According to r²SCAN, CsBiSI2 in P21/m has a ΔEf of -0.9 eV atom⁻¹.
At the r2SCAN+rVV10 level, Pb2PdCl6 in #2 shows a ΔEf of -1.2 eV atom⁻¹.
According to r2SCAN+rVV10, Ag2FeSnS4 in #6 has a ΔEf of -0.3 eV atom⁻¹. Experiment gives Ag2FeSnS4 (phase not stated) a formation enthalpy of -322.1 kJ/mol, or -0.4173 eV/atom (298 K, EMF).
According to GGA-PBE, TiSi2O6 in #139 has a ΔEf of -2.9 eV atom⁻¹.
At the r2SCAN+rVV10 level, Na2Pd2In3 in #164 (without spin polarization) shows a ΔEf of -0.3 eV atom⁻¹.
At the r²SCAN level, Rh2PbP2 in #139 shows a ΔEf of -0.5 eV atom⁻¹.
At the r2SCAN+U level, Li7Fe7Mo2O16 in #12 shows a ΔEf of -1.9 eV atom⁻¹.
According to vdW-DF3-opt2, Rb2SnBr5Cl in #8 has a ΔEf of -1.3 eV atom⁻¹.
According to HSEsol, AgAlSnSe4 in I-4 has a ΔEf of -0.6 eV atom⁻¹.
At the r2SCAN+U level, Cs3Ni2O5 in #8 shows a ΔEf of -1.1 eV atom⁻¹.
According to r2SCAN+rVV10, Ag2HgGeTe4 in #82 has a ΔEf of -0.1 eV atom⁻¹.
At the GGA-PBEsol level, ScRh3B in Pmm2 shows a ΔEf of -0.7 eV atom⁻¹.
At the r²SCAN level, WCoSi in #62 shows a ΔEf of -0.3 eV atom⁻¹.
According to HSE, Ba2LaBiO6 in Fm-3m has a ΔEf of -2.4 eV atom⁻¹.
At the r²SCAN level, half-Heusler ThPtSn shows a ΔEf of -1.2 eV atom⁻¹.
According to r2SCANh, iron(II) oxide in #131 has a ΔEf of -1.4 eV atom⁻¹. As measured, FeO (Fm-3m) has a formation enthalpy of -265 kJ/mol, or -1.37 eV/atom (298 K).
At the r²SCAN level, Sr4Zn2Sn3N8 in #164 shows a ΔEf of -0.4 eV atom⁻¹.
According to r2SCANh, Al3CrO6 in #146 has a ΔEf of -3.1 eV atom⁻¹.
According to r2SCAN+rVV10, Cs2LiAcCl6 in Fm-3m has a ΔEf of -2.5 eV atom⁻¹.
According to GGA-PBE, LuAuS2 in #166 has a ΔEf of -1.3 eV atom⁻¹.
According to GGA-PBEsol, ThIn in #139 has a ΔEf of -0.3 eV atom⁻¹.
At the r²SCAN level, NBBF in #155 shows a ΔEf of -3.0 eV atom⁻¹.
According to r²SCAN, Mg2InO2(BO3) in Cmc21 has a ΔEf of -2.5 eV atom⁻¹.
According to r2SCAN+rVV10, Na4CuF5 in R-3m has a ΔEf of -2.6 eV atom⁻¹.
According to r2SCAN+U, LiZnGaF6 in #163 has a ΔEf of -2.9 eV atom⁻¹.
According to GGA-PBE, In6WO12 in R-3 has a ΔEf of -1.7 eV atom⁻¹.
According to r2SCAN+U, ThV2O6 in #65 has a ΔEf of -3.0 eV atom⁻¹.
According to r²SCAN, ordered Hf0.5Ti0.5Ni in #38 has a ΔEf of -0.4 eV atom⁻¹.
At the r2SCAN+rVV10 level, LuAcCl6 in #149 shows a ΔEf of -2.7 eV atom⁻¹.
According to r2SCAN+rVV10, NaAgF4 in #140 has a ΔEf of -1.9 eV atom⁻¹.
At the r²SCAN level, K2BiNbO6 in Ima2 shows a ΔEf of -2.0 eV atom⁻¹.
At the GGA-PBE level, Rb2MnI6 in #225 shows a ΔEf of -0.8 eV atom⁻¹.